Calculated properties

Within PBE, PdNiGe<sub>2</sub> [No. 31] is found to have a density of states N(E) averaged over approximately E<sub>F</sub> ± 0.2 eV of 0.308 states/eV per atom. CdMnTe2 [I-42d] was studied in PBEsol (remark: not the ground state), where its magnetic moment per atom equals 1.25 Bohr magnetons per atom. FeMg<sub>3</sub>S<sub>8</sub> [No. 148] was studied in PBEsol, where its theoretical density equals 3.172 g/cm^3, its average nearest-neighbor distance equals 2.231 Å, its unit-cell edge length a equals 8.275 Å, its c lattice constant equals 10.20 Å and its average of the 6 shortest interatomic distances from the Mg site equals 2.543 Å. ordered Cd<sub>0.8</sub>Zn<sub>0.2</sub>O [No. 87] was studied in PBE, where its theoretical density equals 7.594 g/cm^3, its average nearest-neighbor distance equals 2.256 Å, its unit-cell edge length a equals 7.420 Å, its c lattice constant equals 4.727 Å and its average of the 6 shortest interatomic distances from the Cd site equals 2.382 Å.